Simulation summary

formula  symmetry  system  theory  remark  net magnetic moment μ [μB per atom]
NiPbF6  R-3  (10-10) surface, 4.5 Å film  r2SCAN meta-GGA  -  0.2
MnFeAlB$_2$  C2/m  -  PBEsol+SOC  -  0.4
CrRh$_4$(110) surface  I4/m  slab thickness = 12.6 Å  r2SCAN meta-GGA  doubtful: a reported test of magnetic order or of stability may not show what is said of it  0.2
TbZn3  Pnma  -  EV93  -  1.5